Calculated properties

tetragonal Cu2GePbP4 (#82) by DFT (PBEsol) → electronic density of states near the Fermi level (within about 0.2 eV) 0.481 states/eV per atom
trigonal TiTaNb (#156) by WC → electronic density of states near the Fermi level (within about 0.2 eV) 1.485 states/eV per atom, average Fermi velocity 2.868 10⁵ m/s
trigonal CoNiCu (#156), at p = 4 GPa by optB88-vdW → electronic density of states near the Fermi level (within about 0.2 eV) 1.025 states/eV per atom, average Fermi velocity 3.074 10⁵ m/s, spin polarization ratio near the Fermi energy -66.18 %, maximum local spin moment 1.488 Bohr magnetons
rhombohedral Ag5NiSn2 (#160), in the Cu5NiSn2 lattice by DFT (LDA) → electronic density of states near the Fermi level (within about 0.2 eV) 0.265 states/eV per atom
rhombohedral Sr4O3 (#166), at p = 4 GPa by DFT (r2SCAN) → electronic density of states near the Fermi level (within about 0.2 eV) 0.285 states/eV per atom
tetragonal Y5Cu4Ga (#123), at p = 2 GPa by DFT (r2SCAN) → electronic density of states near the Fermi level (within about 0.2 eV) 0.559 states/eV per atom
trigonal ZrSnSe2Te2 (#164), in the ZrPtSe2Te2 lattice by hybrid DFT (HSE06) → electronic density of states near the Fermi level (within about 0.2 eV) 0.145 states/eV per atom
CoAg6 (R-3m) by DFT (r2SCAN) → electronic density of states near the Fermi level (within about 0.2 eV) 0.314 states/eV per atom, spin polarization ratio near the Fermi energy -11.37 %, maximum local spin moment 2.027 Bohr magnetons